| formula | symmetry | method | excess enthalpy over a mechanical mixture of I-42d ZnSiP2 and I-42d ZnSiAs2 [meV/atom] |
|---|---|---|---|
| ZnSiAsP | I212121, No. 24 | mBEEF | 8.397 |